Computed values

1. monolayer PtSeTe stacked on monolayer ZrS2: r2SCAN+rVV10 with HSE06 band edges (remark: unreliable, as it has next to no gap; this method failed a lab check: barrier for holes) E_v(bottom layer) - E_v(top layer) -1.88 eV
2. rhombohedral Y6WO12(10-11) on rhombohedral Al2O3(0001): r2SCAN+rVV10 ideal work of separation (W_sep) 2.60 J/m^2, shortest distance across the interface 1.72 angstrom, interface dipole potential -0.800 eV
3. a-SiO2 covered by Ni3Hf: r²SCAN (remark: a learned potential made the glass) effective workfunction Φ_eff 4.18 eV, work function Φ of the detached electrode 4.14 eV, unrelaxed work of adhesion 1.26 J/m^2
4. Hf3Pb on amorphous Al2O3: r2SCAN with HSE06 band edges (remark: a learned potential made the glass; doubtful) p-type SBH 4.53 eV